Calculated properties

Compound & Symmetry & System & experiment & Method & Remark & Result \\
\hline
monoclinic GaTaO$_{3}$ & C2/m & - & - & HSEsol & - & magnetic moment 0.00 μ_B/atom \\
Fe6Sn23 & Fm-3m & (111) surface & - & RPBE & - & DFT-RPBE adsorption energy E$_{ads}$ of H 0.06 eV; E$_{ads}$ of CH$_{3}$ (RPBE) 0.97 eV; ΔE_H* − ΔE_CH$_{3}$* from RPBE -0.91 eV \\
trigonal SrAg$_{3}$As$_{2}$ & P-3m1 & - & - & r2SCAN+rVV10 & - & E$_{form}$ -0.38 eV/atom \\
monoclinic La$_{4}$AgO$_{7}$ & C2/m & - & - & r2SCAN+rVV10 & - & Wulff shape elongation 1.01; equilibrium crystal shape (ECS) flatness 1.155; area fraction of the dominant facet family in the Wulff shape 47 %; weighted surface energy of the Wulff shape 1.02 J m-2; formation energy ΔE$_{f}$ for a 5 nm crystallite -3.035 eV/atom; equilibrium crystal shape (ECS) sphericity Ψ 0.88 \\
N6S5 & C2/c & (134) surface & - & r2SCAN+rVV10 & - & surface energy γ 0.19 J m-2 \\
orthorhombic HfIr$_{2}$ & Cmmm & - & - & DFT-PBEsol & - & magnetic moment 0.00 μ_B/atom \\
Ni6GaSi & Fm-3m & - & - & DFT-r2SCAN & - & magnetic moment 0.16 μ_B/atom \\
monoclinic Zr$_{2}$Te & C2/m & - & - & DFT-r2SCAN & - & shear modulus G 39 GPa; Young's modulus (Y) 98 GPa \\
epsilon-TaN & P-62m & isolated Ge solute atom & - & DFT-r2SCAN & - & E$_{sol}$(Ge_N) 4.97 eV; solution energy of Ge on the N site at saturation 5.25 eV; volume change per Ge atom substituting for N 14.7 Å3 \\
cubic Pd$_{7}$Cu & Fm-3m & - & - & DFT-r2SCAN & - & shear modulus G 58 GPa; Young's modulus (Y) 157 GPa \\
tetragonal Mn$_{6}$AlGe & P4/mmm & - & - & DFT-r2SCAN & - & density 6.39 g/cm^3; decomposition energy ΔE$_{d}$ (compound minus competing phases) 4 meV atom⁻¹; E$_{coh}$ 3.52 eV/atom \\
WB4 & P63/mmc & - & - & r2SCAN+rVV10 & - & V/N 8.2 Å³ per atom \\
triclinic Li$_{7}$W$_{5}$O$_{16}$ & P1 & - & - & r2SCAN+U & - & density 6.79 g/cm^3; decomposition energy ΔE$_{d}$ (compound minus competing phases) 99 meV atom⁻¹ \\
rhombohedral As$_{2}$Te$_{2}$S & R-3m & - & - & an optimally tuned hybrid with spin-orbit coupling & - & calculated bandgap 0.67 eV \\
cubic Ti$_{2}$TcIr & Fm-3m & - & - & r2SCAN+rVV10 & - & bulk modulus 246 GPa \\
monoclinic Ag$_{8}$MnGa$_{7}$O$_{16}$ & C2/m & - & - & DFT-r2SCAN & - & density 7.17 g/cm^3; decomposition energy ΔE$_{d}$ (compound minus competing phases) 18 meV atom⁻¹; E$_{coh}$ 4.27 eV/atom; total density of states (TDOS) at E$_{F}$ 0.01 per eV per atom \\
monoclinic Sc$_{2}$Ti$_{3}$Ge$_{4}$ (100) surface & P2$_{1}$/c & - & - & DFT-r2SCAN & - & WF 4.80 eV \\
PdGe2Si21O48 & C2 & - & - & DFT-r2SCAN & the magnetic order is undecided & largest local moment 0.76 Bohr magnetons; saturation magnetisation μ_0M_s 0.03 T; energy of the lowest non-ferromagnetic order relative to the ferromagnetic state 0.0 meV per magnetic atom \\
cubic Ga$_{4}$SbAs$_{3}$ & P-43m & - & GaAs0.75Sb0.25 (alloy, F-43m): band gap = 1.08 eV (film, 300 K, photoemission) & DFT-HSE06 & - & calculated lowest direct bandgap 0.83 eV; calculated SOC-corrected band gap 0.67 eV \\
rhombohedral RbErS$_{2}$ & R-3m & - & - & DD-r2SCANH & 4f levels left out & DD-r²SCANH E$_{g}$(min. direct) − E$_{g}$(fundamental) 0.82 eV \\
rhombohedral BaSr$_{2}$Ca$_{2}$F$_{10}$ & R-3m & - & - & DFT-r2SCAN & - & bulk modulus 74 GPa \\
tetragonal Al$_{2}$MoO$_{6}$ & P4$_{2}$/mnm & - & - & r2SCAN+rVV10 & - & density 4.76 g/cm^3; decomposition energy ΔE$_{d}$ (compound minus competing phases) 31 meV atom⁻¹; E$_{coh}$ 6.17 eV/atom \\
orthorhombic Ba$_{2}$Ge$_{2}$Se$_{5}$ & Pnma & neutral Ba vacancy defect & - & DFT-r2SCAN & - & net moment change per monovacancy (ΔM$_{vac}$) 0.00 Bohr magnetons \\
monoclinic Gd$_{2}$HfB$_{4}$ & C2/m & - & - & DFT-r2SCAN & - & bulk modulus 112 GPa \\
uzonite (As$_{4}$S$_{5}$) & - & Cu interstitial & - & r2SCAN+rVV10, against HSE06's band edges & - & defect donor level below the conduction band edge 0.58 eV; acceptor ionisation energy (E$_{A}$ − E$_{V}$) 1.94 eV; min(E$_{T}$ − E$_{V}$, E$_{C}$ − E$_{T}$) for the deepest defect level 0.58 eV \\
tetragonal AgIn$_{2}$AsTe$_{2}$ & I-4m2 & - & - & r2SCAN+rVV10 & - & magnetic moment 0.00 μ_B/atom \\
monoclinic ZrSnF$_{6}$ & P2/c & - & - & r2SCAN+rVV10 & - & E$_{form}$ -3.48 eV/atom \\
tetragonal Mg$_{2}$CdZn$_{2}$Te$_{5}$ & I-4m2 & Au substituting for Zn & - & r2SCAN+rVV10, against HSE06's band edges & - & acceptor ionisation energy (E$_{A}$ − E$_{V}$) 0.76 eV; min(E$_{T}$ − E$_{V}$, E$_{C}$ − E$_{T}$) for the deepest defect level 0.76 eV \\
FeSi-type PtAl & - & - & - & DFT-r2SCAN & - & V/N 14.5 Å³ per atom \\
hexagonal Nb$_{2}$ReMn$_{3}$ (11-22) surface & P6$_{3}$/mmc & - & - & DFT-r2SCAN & - & WF 4.08 eV \\
rhombohedral Sr$_{2}$ZrSn(BO$_{3}$)$_{4}$ & R-3 & - & - & DFT-HSE06 & - & magnetic moment 0.00 μ_B/atom \\
orthorhombic Ca$_{2}$SiS$_{4}$ (121) surface & Pnma & - & - & DFT-r2SCAN & - & E$_{vac}$ − E$_{VBM}$ 5.58 eV \\